First-principles data

Compound; Symmetry; Functional; Remark; Calculated energy band gap [eV]; expt.
FeNi2; Immm; r2SCAN; -; 0.00; -
dicalcium ruthenate; Pbca; HSE06; -; 2.02; -
Sr3CaO4; Cmmm; HSE06; -; 4.81; -
CrO6Pb3; Cmc2_1; HSE06; -; 2.39; -
PPr2Si; Cmcm; HSE06; 4f levels left out; 0.00; -
pyrite-type MgTe2; Pa-3; HSE06; -; 1.85; -
Ba4Mg(CN2)4F2; I-4; HSE06; -; 4.92; -
DySbSeTe2; R3m; HSE06; 4f levels left out; 0.58; -
strontium nitride bromide; R-3m; HSE06; -; 2.91; -
α-vanadia; -; HSE06; -; 3.26; band gap 2.2 eV (indirect)
Sr2Bi2Te5; P-3m1; HSE06; -; 1.09; -
NaCu7Ga8O16; P1; DD-r²SCANH with spin-orbit coupling; -; 2.09; -